Computed values

Calculations on an Al atom (in AlCl2; bonded to 2 Cl, and to 2 N and Ga of the surface) of reacted AlCl3 (split into AlCl2 (on Ga and N) and Cl (on Ga)) on clean (10-10) surface of GaN (adsorbed at a surface density of 1.01 × 10¹⁴ per cm²) with HSE06 ΔSCF on r2SCAN+rVV10 geometries (remark: not checked against measurements; other products may be lower) yield an Al 2p3/2 chemical shift referenced to the aluminum atom bonded to 3 Cl in the free AlCl3 molecule of -2.96 eV.
Calculations on an O atom (neighbours Ga at 1.79 Å (which has 4 O), In at 2.00 Å (4 O); 2.5 Å from the defect) at an O vacancy (charge +2; the missing O was bonded to 4 Ga; nearest metals Ga at 2.2 Å, Ga at 2.3 Å, Ga at 3.1 Å, Ga at 3.1 Å and Ga at 3.1 Å) in amorphous In-Ga oxide (In:Ga = 1:5) with r2SCAN with a full core hole (remark: such values missed their lab check; a learned potential made the glass; includes a lasting rearrangement of the glass) yield an O K-edge XAS onset shift vs. the same atom in the defect-free structure of -2.02 eV and an E_centroid(with defect) − E_centroid(without defect) for the same atom's O K-edge absorption of -0.29 eV.
Calculations on the protonolysis reaction SiI3OCH3(g) + HI(g) → SiI4(g) + CH3OH(g) with PBE0-D3(BJ)//ωB97X-D3(BJ) (remark: the same calculation in ωB97M-V missed its lab check on activation energies) yield an enthalpy of the singlet transition state relative to the separated reactants at 298 K of 85.3 kJ/mol.
With ωB97M-V with measured sublimation enthalpies and rev-vdW-DF2's formation energy of the solid, we obtain for the reaction NbH3Cp2(g) + 13/3 SiH2I2(g) → NbSi2(s) + cyclo[CH(SiH3)CHCHCHCH](g) + 5/3 CH3CCH(g) + 4/3 SiI2(g) + 1/2 H2(g) + 6 HI(g) (remark: this method missed its lab check) a reaction enthalpy at 298 K of 6.37 eV.
Calculations on the Si-Si bond oxidation of SiF3-Si(SiH3)2GeH3 (SiGe cluster model) by peracetic acid in aqueous solution (1 M etchant, +3 explicit H2O, multi-step oxidation) with LC-ωPBE-D3(BJ)/SMD//B3LYP-D4 (remark: this method missed its lab check; the change with temperature is unreliable) yield a decadic logarithm of the Eyring–Polanyi rate per bond in s⁻¹ at 80 °C with etchant at 1 mol dm⁻³ of 2.5.
With r2SCAN molecular dynamics, we obtain for one impact of a neutral 5 eV Cl atom on clean (-111) surface of monoclinic HfO2 (0 K slab, normal-incidence trajectory whose line lies 0.80 Å from O 1.2 Å under the top and 1.59 Å from Hf 1.2 Å under the top) (remark: the total energy wasn't well conserved; one trajectory, not a mean) a kinetic energy of the atoms remaining in or on the target in the last MD frame (440 fs) of 2.12 eV, a potential energy change at the end of the simulation (440 fs) of 1.20 eV and an energy dissipated by the damping representing the surrounding solid by the end of the 440 fs run of 1.77 eV.
Calculations on scandium-doped tetragonal Hf0.25Zr0.75O2 (space group P42/nmc) with Sc on 12.5% of its cation sites and compensating vacancies on 3.12% of its O sites (no applied stress, one SQS realization with cell contents Zr21Hf7Sc4O62) with r2SCAN+rVV10 yield an O effective coordination number of 3.5 and an average bond length of O of 2.157 Å.
With PW6B95-D3(BJ)//ωB97X-D3(BJ), we obtain for the product complex of the gas-phase silylation Al(N(CH3)2)3 + Si2H6 → Al(N(CH3)2)2(SiH3) + SiH3N(CH3)2 (singlet) (remark: not checked against measurements) a ΔH(298 K) relative to separated reactants of -64.0 kJ/mol.
Calculations on the etch step (*Ge)SiHF2 + HF(g) + H2O(g) → *GeH + H2O(g) + SiHF3(g) (HF breaking the last Si-Ge back bond, with H2O as the proton's relay) on (111) surface of germanium with every outermost atom terminated by a single hydrogen atom (1.25 nm² slab model) with r2SCAN+rVV10 (remark: other bonds change too) yield a ΔE_ZPE, adsorbed reactant to TS of -0.09 eV, a zero-point energy correction to the TS energy with respect to the isolated reactants of 0.07 eV and a vibrational zero-point energy of the separated products relative to that of the separated reactants of 0.02 eV.
With rev-vdW-DF2, we obtain for Al(CH3CH(CH2)CH3)3 adsorbed on Al-terminated RuAl(100) precovered with 1.9 (EtCp) per nm² (1.61 nm² cell) (remark: the layer rearranges into a lower form than its reference) a net atoms-in-molecules (AIM) charge of the adsorbate of -0.06 e, a work function change upon adsorption, ΔΦ of 0.47 eV and a highest harmonic vibrational frequency of the adsorbate of 3002 cm-1.
With HISS, we obtain for (V_O + F) near the interface of polar-oriented Al0.25Ga0.75N with overlying SiO2 (amorphous SiO2 on Al0.25Ga0.75N(0001) (metal polarity), interface 1, 1.0 Å into the SiO2) (remark: one site in one model; includes a wider rearrangement of the stack; not checked against measurements) a passivation energy ΔE_pass w.r.t. molecular F2 at EF − E_VBM = Eg/2 in Al0.25Ga0.75N (< 0 if exothermic) of -5.98 eV and a reaction energy for defect + HF → passivated defect + 1/2 H2 (negative if exothermic), Fermi level at midgap of Al0.25Ga0.75N of -2.93 eV.
With PBEsol, we obtain for an adsorbed Sb monomer on the p(2×2) buckled-dimer phase of clean Si(100) (remark: the same calculation in r2SCAN+rVV10 missed its lab check on barriers; the search for paths was incomplete; the adatom is metastable, as it's lower once it enters or rearranges the surface; probably depends on the cell's size) an activation energy for adatom hopping in the second easiest direction of 0.946 eV.
With r2SCAN+rVV10, we obtain for initially unpassivated ruthenium (10-10) surface with chlorine adsorbed to an areal density of 4.4 atoms/nm² (A = 0.92 nm² per surface cell) (remark: its electronic state is in doubt; r2SCAN+rVV10's magnetism here may be an artefact; this method missed its lab check on level shifts) a work function Φ of 5.47 eV and a shift in work function (ΔΦ) caused by the surface modification of 0.61 eV.
Calculations on the decomposition of IrCl(CO)3* to IrCl(CO)2* + CO* on C2H5-covered Al/Ir-terminated IrAl(110) at 3.9 C2H5/nm² (lateral cell area: 1.02 nm²) with rev-vdW-DF2 (remark: this method missed its lab check on clean surfaces' barriers) yield a forward activation barrier from the adsorbed reactant of 0.37 eV and a ΔETS relative to the clean surface (gas-phase reference for both) of 0.40 eV.
Calculations on a substitutional Cu impurity at the Zr site in monoclinic zirconium(IV) oxide (No. 14) (total magnetization (μB): 1 for q = -2, 0 for q = -3) with HISS (remark: such values missed their lab check) yield an E_rel (q = -2, from the q = -3 geometry) of 1.19 eV, a HR factor, q = -2, starting at the q = -3 geometry of 26, an effective phonon energy ħΩ in charge state -2, along the -2/-3 configuration coordinate of 41 meV, an E_rel (q = -3, from the q = -2 geometry) of 1.21 eV, a HR factor, q = -3, starting at the q = -2 geometry of 29 and an effective phonon energy ħΩ in charge state -3, along the -2/-3 configuration coordinate of 36 meV.
Calculations on a substitutional Au impurity at the Si site in 4H-carborundum (4H polytype, charge -2, spin 1/2, on the hexagonal site of Si, about Cs symmetry, nucleus: Si with 4 C at 1.84 to 1.90 Å, 3.07 Å from the atom with the most spin, mean of 2 alike) with PBEsol on HSE06 geometries (remark: rough, as it's sensitive to the k-mesh; the isotropic part lacks core polarization) yield a ²⁹Si isotropic hf coupling (Axx + Ayy + Azz)/3 of 11.1 MHz and an A_dip(²⁹Si) (A∥ = A_iso + 2A_dip) of -0.63 MHz.
Calculations on interstitial C next to a vacancy of Cu in Cu (Fm-3m) with r²SCAN (remark: not checked against measurements) yield a relative formation energy of C (most stable site = 0) of 1.02 eV.
Calculations on a Ga atom (bonded to 4 O; to 5 O without the defect; 3.93 Å from the defect) at an O vacancy holding one H (charge -1; as H on metal; the missing O was bonded to 2 In, 1 Ga and 1 Zn; nearest metals In at 1.7 Å, Zn at 2.2 Å, Ga at 2.3 Å, In at 3.1 Å and Ga at 3.4 Å) in amorphous In-Ga-Zn oxide (In:Ga:Zn = 2:3:1) with LAK on r2SCAN geometries (remark: such values missed their lab check; a learned potential made the glass; it may ionize in a larger cell; metals trap two of the electrons, and in HSE06 such forms are almost never as stable as charge +1; the sign means little, as η is near 1) yield a ⁷¹Ga quadrupole coupling C_Q (eQV_zz/h) of 11.7 MHz.
Calculations on the aqueous cleavage of the Si-O bond of Si(OH)3-OGe(OH)3 (a cluster model of SiGe's oxide) by two HF (1 M pre-complexed etchant, +3 explicit H2O, associative route) with LC-ωPBE-D3(BJ)/SMD//B3LYP-D4 (remark: this method missed its lab check) yield a reactant-complex free energy at 25 °C, referenced to the free reactants of 25.3 kJ/mol, a first transition-state free energy referenced to the reactants at infinite separation (silicon–fluorine bond formation, 25 °C) of 56.5 kJ/mol, a Gibbs free energy change for forming the intermediate adduct from the separated reactants at 25 °C of 34.6 kJ/mol, a Gibbs free energy of TS2 (Si–O bond cleavage with H transfer) relative to the separated reactants at 25 °C of 44.4 kJ/mol and a ΔGPC relative to isolated reactants (T = 25 °C) of 3.4 kJ/mol.
With G0W0@ωB97X-D3(BJ)//ωB97X-D3(BJ), we obtain for gaseous Si(vinyl)F2 (name: difluoro(vinyl)silicon) (remark: not checked against measurements) a binding energy of occupied level 13, counted from the highest, with levels of like energy grouped of 20.2 eV, a binding energy of occupied level 14, counted from the highest, with levels of like energy grouped of 25.0 eV, a binding energy of occupied level 15, counted from the highest, with levels of like energy grouped of 37.1 eV and a binding energy of occupied level 16, counted from the highest, with levels of like energy grouped of 37.6 eV.
With r²SCAN, we obtain for Ni_i migration in zircon-type hafnium(IV) silicate (path: the lowest for long-range travel along one line, charge 0) (remark: not checked against measurements) a diffusion energy barrier of 0.17 eV, a ΔVm (> 0 if the migration barrier rises under compression) of 0.2 Å3, a slope of migration energy vs. tensile biaxial strain in the (001) plane of -27 meV/%, a (∂Em/∂ε)_min over orientations, uniaxial stress along [100], tension positive of -17 meV/% and a maximum strain derivative of the migration barrier over orientations, uniaxial stress along [100] (tensile strain positive) of -9 meV/%.
With ωB97X-D3(BJ), we obtain for the gas-phase ligand exchange NbF5 + In(CH3)3 → Nb(CH3)F4 + In(CH3)2F a distance between the newly bonded Nb and C atoms in the first product of 2.12 Å, a Mayer bond order of the new Nb-C bond in the first product of 1.11, a net atomic charge of Nb in the first product by Hirshfeld partitioning of 1.06 e, an interatomic distance R(In-F) of the newly created bond in the second product of 1.98 Å, a Mayer bond order between the newly bonded In and F atoms in the second product of 0.78 and a q(In) (Hirshfeld, second product) of 0.68 e.
Calculations on an O atom (bonded to 1 In, 2 Ga and 1 Zn; 2.75 Å from the defect) at an O vacancy with one H 2.6 Å away (charge -1; as H on metal; the missing O was bonded to 1 In, 1 Ga and 1 Zn; the metals nearest to the vacant site are In at 1.5 Å, Ga at 1.6 Å, Ga at 2.6 Å, Ga at 3.5 Å and Ga at 3.6 Å) in amorphous InGaZnO4 with r²SCAN (remark: such values missed their lab check; a learned potential made the glass; the structure isn't a minimum in HSE06; metals trap two of the electrons, and in HSE06 such forms are almost never as stable as charge +1) yield a ¹⁷O quadrupolar coupling constant C_Q of 2.63 MHz and a ηQ of 0.49.
Calculations on vacancy-mediated W diffusion in gold (No. 225) (replacing gold, with a gold-site vacancy as its partner) with PBEsol on r2SCAN geometries (remark: the same calculation in r2SCAN missed its lab check on differences between solutes) yield an intrinsic diffusion activation energy (equilibrium vacancies) of 2.49 eV and a Q at fixed vacancy concentration of 1.83 eV.
With rev-vdW-DF2, we obtain for C6H6* → CHCHCHCHCHCH* on the (100) facet of Rh (remark: not checked against measurements) a reaction energy at infinite separation of the adsorbed species of 0.79 eV.
Calculations on the complex formed by a substitutional Zn impurity at the Ga site and a substitutional N impurity at the O site in monoclinic gallium sesquioxide (charge +2, spin 1, on the Ga site with 4 O at a mean 1.84 Å and the O site with 3 Ga at a mean 1.91 Å, about C1 symmetry, nucleus: Ga with 5 O at 1.89 to 2.04 Å, 2.44 Å from the atom with the most spin) with HSE06 (remark: the ground state is unsure) yield a ⁶⁹Ga quadrupole coupling constant of 24.1 MHz, a quadrupolar asymmetry parameter ηQ of 0.25, a Voronoi spin population of the atom of 0.018 electrons, a PAW-sphere s spin population of the atom of -0.001 electrons, a local p-channel spin population (PAW-sphere projection) of 0.004 electrons and an integrated d spin density inside the atomic PAW sphere of 0.008 electrons.
Calculations on Zn on Al's site next to a vacancy of O in α-Al2O3 (R-3c) (charge +2, spin 1/2, about C1 symmetry, nucleus: O with 3 Al at 1.87 to 2.02 Å and 1 Zn at 2.00 Å, with the most spin) with DD-PBE0 on HSE06 geometries yield a ¹⁷O isotropic hyperfine coupling constant of -32.9 MHz, an axial component of the ¹⁷O hyperfine tensor, (A∥ − A_iso)/2 of -36.7 MHz, a ¹⁷O CQ of -4.88 MHz and a Voronoi spin population of the atom of 0.216 electrons.
With ωB97X-D3(BJ), we obtain for the protonolysis reaction Ta(NH2)3F2(g) + NH3(g) → Ta(NH2)4F(g) + HF(g) a d(Ta-F) for the reacting bond of reactant 1 of 1.89 Å, a first-reactant Mayer bond order for the Ta–F bond that undergoes reaction of 1.01, a net charge on the Ta atom in reactant 1 by Hirshfeld partitioning of 0.82 e, a length of the reacting H–N bond in the second reactant of 1.01 Å and a Mayer bond index for the H-N bond that reacts in the second reactant of 1.00.
With r2SCAN+rVV10//rev-vdW-DF2, we obtain for the surface step Ni(CH2CHCH2)2* → Ni(CH2CHCH2)(CH2CCH2)* + H* on the Ni termination of δ-Ni2Si(100) (cell axes b < a < c) covered beforehand with 2.9 N(CH3)2 per nm² (lateral cell area: 1.05 nm²) (remark: the same calculation in rev-vdW-DF2 missed its lab check on clean surfaces' barriers; the layer rearranges into a higher form than its reference, and a lower one may exist; it binds differently on the clean surface) a ΔETS relative to the clean surface (gas-phase reference for both) of 1.37 eV.
Calculations on an oxygen divacancy in argutite (germanium(IV) oxide) (charge +1, spin 1/2, about C2h symmetry, nucleus: O with 3 Ge at 1.85 to 1.95 Å, 3.14 Å from the atom with the most spin, mean of 4 alike) with HSE06 yield a local p-channel spin population (PAW-sphere projection) of 0.008 electrons.
Calculations on vacancy-mediated Li diffusion in Ru2Al3 (No. 139) (replacing aluminum, with an aluminum-site vacancy as its partner) with r²SCAN yield a q_Bader(Li) at the transition state of 0.83 e, a Li magnetic moment at the saddle point of 0 Bohr magnetons, a defect relaxation volume in the saddle-point configuration of -8.0 Å3, a shortest Li-Ru interatomic distance at the saddle point of 2.50 Å and a shortest Li-Al interatomic distance at the saddle point of 2.52 Å.
Calculations on a regular O atom (as a self-trapping site) near the interface of amorphous HfO2 on amorphous InGaZn4O7 (d = 2.3 Å from interface 2 into a-InGaZn4O7, first shell 1 Ga / 1 In / 1 Zn) with r²SCAN (remark: one site in one model; the same calculation in HSE06 missed its lab check) yield a trap energy ET − EV for the +1/0 transition, with respect to the a-InGaZn4O7 valence band of 0.20 eV.